Simulation summary

Formula & Space group & Theory & Remark & Result \\
\hline
ordered TaW0.5Mo0.5As2 & No. 38 & r2SCAN & - & density 11.67 g/cm3; mean nearest-neighbour distance 2.576 Å; lattice parameter a 3.378 Å; b 6.773 Å; lattice parameter c 11.71 Å; ⟨d⟩ from the As site to its 6 NNs 2.584 Å \\
AgNaCu2Se2 & P-3m1 & r2SCAN & - & density 6.125 g/cm3; mean nearest-neighbour distance 2.577 Å; lattice parameter a 4.087 Å; lattice parameter c 7.793 Å; ⟨d⟩ from the Ag site to its 12 NNs 2.935 Å \\
CsNaCd$_2$P$_2$ & No. 164 & r2SCAN & - & density 4.543 g/cm3; mean nearest-neighbour distance 2.857 Å; lattice parameter a 4.417 Å; lattice parameter c 9.575 Å; ⟨d⟩ from the Na site to its 12 NNs 3.174 Å \\
CoNi$_3$F$_4$Br$_4$ & No. 8 & r2SCAN+rVV10 & not the ground state & density 4.811 g/cm3; mean nearest-neighbour distance 2.164 Å; lattice parameter a 11.24 Å; b 6.825 Å; lattice parameter c 6.761 Å; conventional unit cell angle β 122.9 deg \\
TaMo7 & P4/mmm & r2SCAN & - & density 11.14 g/cm3; mean nearest-neighbour distance 2.738 Å; lattice parameter a 4.476 Å; lattice parameter c 6.346 Å; ⟨d⟩ from the Ta site to its 8 NNs 2.755 Å \\
Ca$_2$STe & No. 160 & r2SCAN & - & density 3.565 g/cm3; mean nearest-neighbour distance 2.972 Å; lattice parameter a 4.199 Å; lattice parameter c 21.95 Å; ⟨d⟩ from the Ca site to its 6 NNs 3.041 Å \\
InAg$_2$Bi & No. 59 & PBEsol & - & density 9.780 g/cm3; lattice parameter a 3.734 Å; lattice parameter c 8.625 Å; ⟨d⟩ from the Ag site to its 8 NNs 2.909 Å \\
MgPb$_2$SSe$_2$ & No. 36 & r2SCAN & - & density 6.276 g/cm3; mean nearest-neighbour distance 2.627 Å; lattice parameter a 17.23 Å; b 6.224 Å; lattice parameter c 6.205 Å; ⟨d⟩ from the Pb site to its 4 NNs 2.987 Å \\
TiCoAl$_2$ & No. 123 & r2SCAN & - & density 4.905 g/cm3; mean nearest-neighbour distance 2.539 Å; lattice parameter a 2.811 Å; lattice parameter c 6.889 Å; ⟨d⟩ from the Co site to its 8 NNs 2.449 Å \\
Li$_3$Zr$_3$PdPt$_2$Ga$_3$ & No. 44 & r2SCAN & - & density 8.829 g/cm3; mean nearest-neighbour distance 2.723 Å; lattice parameter a 4.459 Å; b 13.38 Å; lattice parameter c 6.307 Å; average bond length from Pt to its 8 closest atoms 2.734 Å \\
LuScCu2O2S2 & P4mm & HSE06 & - & density 6.449 g/cm3; mean nearest-neighbour distance 2.247 Å; lattice parameter a 3.699 Å; lattice parameter c 8.338 Å; ⟨d⟩ from the S site to its 4 NNs 2.406 Å \\
Ag3H2F & I4/mmm & r2SCAN & - & density 7.266 g/cm3; mean nearest-neighbour distance 1.848 Å; lattice parameter a 3.670 Å; lattice parameter c 11.69 Å; ⟨d⟩ from the Ag site to its 6 NNs 2.399 Å \\
V3TiC2Ge2 & P3m1 & r2SCAN & - & density 6.353 g/cm3; mean nearest-neighbour distance 2.191 Å; lattice parameter a 3.020 Å; lattice parameter c 12.24 Å; ⟨d⟩ from the V site to its 3 NNs 2.042 Å \\
Ta$_3$Cu$_2$ & No. 139 & r2SCAN & - & density 14.29 g/cm3; mean nearest-neighbour distance 2.677 Å; lattice parameter a 3.259 Å; lattice parameter c 14.65 Å; ⟨d⟩ from the Ta site to its 14 NNs 2.945 Å \\
Sr$_4$BrCl$_3$I$_4$ & No. 1 & rVV10 & - & density 3.693 g/cm3; mean nearest-neighbour distance 3.043 Å; lattice parameter a 7.393 Å; b 8.357 Å; lattice parameter c 9.177 Å; average bond length from Br to its 3 closest atoms 3.047 Å \\
Ti$_2$MoNi & No. 123 & r2SCAN & - & density 7.114 g/cm3; mean nearest-neighbour distance 2.664 Å; lattice parameter a 3.115 Å; lattice parameter c 6.023 Å; ⟨d⟩ from the Ni site to its 14 NNs 2.840 Å \\
ZrPbPtS$_6$ & No. 156 & r2SCAN+rVV10 & - & density 5.797 g/cm3; mean nearest-neighbour distance 2.541 Å; lattice parameter a 3.664 Å; lattice parameter c 16.89 Å; ⟨d⟩ from the Pb site to its 6 NNs 2.644 Å \\
Mg$_2$PdAg & No. 225 & r2SCAN & - & density 6.508 g/cm3; mean nearest-neighbour distance 2.793 Å; lattice parameter a 6.450 Å; ⟨d⟩ from the Pd site to its 8 NNs 2.793 Å \\
Cu2Al2S2TeSe & P1 & r2SCAN & - & density 4.426 g/cm3; mean nearest-neighbour distance 2.338 Å; lattice parameter a 5.553 Å; b 5.559 Å; lattice parameter c 6.702 Å; average bond length from Te to its 4 closest atoms 2.575 Å \\
ordered Ga0.25Al0.25In0.5N & No. 7 & r2SCAN & - & density 6.099 g/cm3; mean nearest-neighbour distance 1.962 Å; lattice parameter a 5.404 Å; b 5.757 Å; lattice parameter c 8.597 Å; conventional unit cell angle β 128.9 deg \\
lead(IV) sulfide (PbS$_2$) & No. 227 & HSE06 & - & density 5.724 g/cm3; mean nearest-neighbour distance 2.664 Å; lattice parameter a 10.80 Å; ⟨d⟩ from the Pb site to its 6 NNs 2.664 Å \\
LaPdAgGa$_2$ & No. 119 & r2SCAN & - & density 8.033 g/cm3; mean nearest-neighbour distance 2.716 Å; lattice parameter a 4.479 Å; lattice parameter c 10.15 Å; ⟨d⟩ from the Ag site to its 4 NNs 2.579 Å \\
BaRuNiAs2 & I-4m2 & r2SCAN & - & density 7.213 g/cm3; mean nearest-neighbour distance 2.597 Å; lattice parameter a 3.956 Å; lattice parameter c 13.15 Å; ⟨d⟩ from the Ru site to its 4 NNs 2.396 Å \\
Co$_5$Ga & No. 65 & PBEsol & - & density 9.340 g/cm3; mean nearest-neighbour distance 2.425 Å; lattice parameter a 3.522 Å; b 10.51 Å; lattice parameter c 3.502 Å; average distance from the Co site to its first coordination shell 2.598 Å \\